Computed values

Formula	Symmetry	Case	Functional	Result
1T-lithium titanium disulfide(10-12) surface	No. 164	top layer S, then LiTi	r2SCAN meta-GGA	vertical relaxation of surface sulfur (negative towards the centre of the slab) 0.04 angstrom
monoclinic BiTeSe(20-1) surface	No. 12	top layer Se, then Te	r2SCAN+rVV10	vertical relaxation of surface selenium (negative towards the centre of the slab) 0.07 angstrom
hcp technetium(0001) surface	-	top layer Tc, then Tc	r2SCAN meta-GGA	vertical relaxation of surface technetium (negative towards the centre of the slab) -0.06 angstrom
monoclinic Nb2O2F3(100) surface	No. 15	top layer a half-occupied layer of F, then F and Nb	r2SCAN meta-GGA	vertical relaxation of surface fluorine (negative towards the centre of the slab) -0.15 angstrom
monoclinic Al4GeO8(71-1) surface	No. 12	top layer Al4GeO8, then Al4GeO8	r2SCAN meta-GGA	vertical relaxation of surface germanium (negative towards the centre of the slab) -0.14 angstrom
LiRuF6	R-3	(10-14) surface, ending in F over F	r2SCAN meta-GGA	vertical relaxation of surface fluorine (negative towards the centre of the slab) 0.06 angstrom
Hf2Nb2C3	C2/m	(100) surface, ending in half a plane of C over Hf	r2SCAN meta-GGA	vertical relaxation of surface carbon (negative towards the centre of the slab) -0.20 angstrom
δ′-LiAl3(100) surface	No. 221	top layer a half-occupied layer of LiAl, then 2 Al	r2SCAN meta-GGA	vertical relaxation of surface lithium (negative towards the centre of the slab) 0.06 angstrom; vertical relaxation of surface aluminum (negative towards the centre of the slab) -0.19 angstrom
Bi3AsSe3	P21/m	(10-1) surface, ending in half a plane of Bi over Se, half a plane of As, half a plane of Bi and Bi	r2SCAN+rVV10	vertical relaxation of surface bismuth (negative towards the centre of the slab) -0.28 angstrom
cubic Ca6Ag16N(211) surface	No. 229	top layer a half-occupied layer of Ca2Ag2, then 2 Ag	r2SCAN meta-GGA	vertical relaxation of surface calcium (negative towards the centre of the slab) -0.29 angstrom; vertical relaxation of surface silver (negative towards the centre of the slab) -0.08 angstrom
PrB3O6	C2/c	(010) surface, ending in 2 B over 2 O	r2SCAN meta-GGA	vertical relaxation of surface boron (negative towards the centre of the slab) -0.39 angstrom
tetragonal LaIr2SnP(100) surface	No. 129	top layer LaIr2SnP, then LaIr2SnP	r2SCAN meta-GGA	vertical relaxation of surface lanthanum (negative towards the centre of the slab) -0.18 angstrom; vertical relaxation of surface tin (negative towards the centre of the slab) 0.30 angstrom; vertical relaxation of surface phosphorus (negative towards the centre of the slab) 0.10 angstrom
AlB2-type BaGa2	P6/mmm	(10-11) surface, ending in Ga over Ba	r2SCAN meta-GGA	vertical relaxation of surface gallium (negative towards the centre of the slab) -0.35 angstrom
tetragonal Hf2Pd2InBi(001) surface	No. 122	top layer a half-occupied layer of Pd, then Hf2InBi	r2SCAN meta-GGA	vertical relaxation of surface palladium (negative towards the centre of the slab) -0.25 angstrom
triclinic ordered SnSe1.5S0.5(10-1) surface	No. 2	top layer Se (out of Sn2Se3), then S, Sn2Se2 (out of Sn2Se3) and Sn2Se3	r2SCAN+rVV10	vertical relaxation of surface selenium (negative towards the centre of the slab) -0.30 angstrom
monoclinic Ba2PtZn2(100) surface	No. 12	top layer Ba, then Zn	r2SCAN meta-GGA	vertical relaxation of surface barium (negative towards the centre of the slab) -0.19 angstrom